DFT results

At the r²SCAN with semicore states level, an In atom (bonded to 6 O at 2.10 to 2.65 Å) in low-density non-crystalline InGaZnO4 (mass density 4.75 g/cm³) (melt-quench model no. 2, without defects) (remark: such values missed their lab check, which had only other elements; a learned potential made the glass) shows a ¹¹⁵In quadrupole coupling C_Q (eQV_zz/h) of 324 MHz.
According to LAK on r²SCAN geometries, an In atom (bonded to 5 O; 3.88 Å from the defect) at an O vacancy (charge +2; the missing O was bonded to 3 In and 1 Zn; nearest metals In at 2.3 Å, Zn at 2.5 Å, In at 2.7 Å, In at 3.2 Å and In at 3.3 Å) in amorphous In-Zn-O with In:Zn = 1:2 (remark: such values missed their lab check, which had only other elements; a learned potential made the glass) has a ¹¹⁵In quadrupole coupling C_Q (eQV_zz/h) of 168 MHz.
At the r²SCAN with semicore states level, an In atom (bonded to 5 O at 2.05 to 2.37 Å) in In2O3 in the amorphous state (melt-quench model no. 4, without defects) (remark: such values missed their lab check, which had only other elements; a learned potential made the glass) shows a ¹¹⁵In quadrupole coupling C_Q (eQV_zz/h) of -334 MHz.
According to DFT-r2SCAN, an In atom (with a share of the trapped electrons; neighbours O at 2.10, 2.14, 2.16 and 2.32 Å; nearest metal In at 2.79 Å; 2.38 Å from the defect) at interstitial H (charge -1; as a hydroxyl; nearest metals Ga at 2.4 Å, In at 2.4 Å, Ga at 2.4 Å, In at 2.7 Å and Ga at 2.7 Å) in amorphous In-Ga-O with In:Ga = 2:1 (remark: such values missed their lab check, which had only other elements; a learned potential made the glass; the structure isn't a minimum in HSE06; metals trap two of the electrons, and in HSE06 such forms are almost never as stable as charge +1) has a ¹¹⁵In quadrupole coupling C_Q (eQV_zz/h) of 367 MHz and a ηQ of 0.40.